First-principles data

| formula | case | method | remark | transition-state energy referenced to the vapor-phase reactant [eV] | transition-state energy relative to that on the clean surface, both referenced to the gas phase [eV] |
|---|---|---|---|---|---|
| reaction Ru(cymene)(chd)* → Ru(cymene)* + chd* on Ru(10-15) precovered with 5.9 O per nm² | 1.69 nm² cell, chd: 1,3-cyclohexadiene, cymene: p-cymene | r2SCAN+rVV10//rev-vdW-DF2 | the same calculation in rev-vdW-DF2 missed its lab check on clean surfaces' barriers; the barrier may be far too high, as the path may not begin at the reactant's lowest pose; the layer rearranges into a higher form than its reference, and a lower one may exist; the search may have missed a lower arrangement of the layer | -3.04 | 2.83 |